Computed values

| Compound | Space group | Functional | Remark | Magnetic moment [μB/atom] |
|---|---|---|---|---|
| Co2Zn2Al | I4/mmm | r2SCAN+rVV10 | - | 0.00 |
| Li₂Ti₃VN₆ | Pm | r2SCAN meta-GGA | - | 0.00 |
| Co₆Ga₅Ge | Cmmm | r2SCAN meta-GGA | - | 0.00 |
| RbSc(CO₃)₂ | C2/c | r2SCAN meta-GGA | - | 0.00 |
| Nb₂BN | Cmcm | r2SCAN meta-GGA | - | 0.00 |
| TaCo₂As₃ | Pn3̄m | r2SCAN+rVV10 | - | 0.00 |
| YScO₂(O₂) | P2/c | r2SCAN meta-GGA | - | 0.00 |
| SrCoPd | P21/m | r2SCAN meta-GGA | the magnetic order is undecided | 0.63 |
| Sr₂MoO₅ | P2₁/c | r2SCAN meta-GGA | - | 0.00 |
| Y2PtO5 | C2/c | r2SCAN meta-GGA | - | 0.00 |
| Pd₅As₃ | P2₁/m | r2SCAN+rVV10 | - | 0.00 |
| Ba₂ZnCoO₄ | Pmma | r2SCAN+U | - | 0.00 |